Computed values

When Ge:Se (Fd-3m, [Se] = 6.8×10²⁰ cm⁻³, 1.56% of Ge sites) (regularly spaced neutral dopants, constrained to the pristine r2SCAN cell, no SO coupling, CBM assigned to the L point) is calculated with HSE06 on r²SCAN geometries (remark: not checked against measurements; its carriers are neither clearly free nor bound), the calculated mean energy of the in-gap impurity band above the valence band maximum is 0.60 eV, the calculated lower edge of the impurity band (IB) in the bandgap relative to E_V is 0.05 eV, the calculated high-energy edge of the impurity band in the forbidden gap, measured from the top of the valence band is 0.77 eV, the occupied fraction of the impurity-derived gap states is 100 %, the in-gap IB weight on Se is 9 % and the total projected weight of the in-gap impurity states on Se's neighbors is 30 %. When SiGe (F-43m) with S replacing 3.12% of the Ge atoms (7.3×10²⁰ cm⁻³) (chemically ordered alloy, ordered neutral dopants, lattice constants fixed at pristine r2SCAN values, dopant site symmetry -43m, SOC neglected) is calculated with r2SCAN (remark: not checked against measurements; another form is close in energy, and other methods may prefer it; its carriers are neither clearly free nor bound), the calculated mean energy of the in-gap impurity band above the valence band maximum is 0.75 eV, the calculated lower edge of the impurity band (IB) in the bandgap relative to E_V is 0.28 eV, the calculated high-energy edge of the impurity band in the forbidden gap, measured from the top of the valence band is 0.94 eV, the occupied fraction of the impurity-derived gap states is 91 %, the in-gap IB weight on S is 14 % and the total projected weight of the in-gap impurity states on S's neighbors is 35 %. When Sb_Zn-doped MgZnO₂ (Pmc2_1, 3.12% of Zn sites, 6.6×10^20 cm^-3) (chemically ordered alloy, neutral supercell dopants, host r2SCAN lattice constants, m site symmetry, SOC neglected) is calculated with LAK on r²SCAN geometries (remark: not checked against measurements; another form is close in energy, and other methods may prefer it), the calculated mean energy of the in-gap impurity band above the valence band maximum is 1.27 eV, the calculated lower edge of the impurity band (IB) in the bandgap relative to E_V is 1.18 eV, the calculated high-energy edge of the impurity band in the forbidden gap, measured from the top of the valence band is 1.30 eV, the occupied fraction of the impurity-derived gap states is 100 %, the in-gap IB weight on Sb is 30 % and the total projected weight of the in-gap impurity states on Sb's neighbors is 56 %.